{"compound": "vacuum-separated HfO2 (112) slab containing 12 cation planes and constructed from the tetragonal structure (space group P42/nmc)", "system": "indexed on a 3.6 × 3.6 × 5.2 Å cell, bare, held to its symmetry", "method": "r2SCAN+rVV10", "remark": "not checked against measurements; keeps its phase only while its symmetry is held", "diagonal component of the surface stress tensor along the 5.04 Å cell edge (tension positive) [N/m]": -3.58, "surface stress in the in-plane direction orthogonal to the 5.04 Å edge of the surface cell (positive values tensile) [N/m]": 3.92, "abs. shear surface stress (along the 5.04 Å cell axis) [N/m]": 0.02}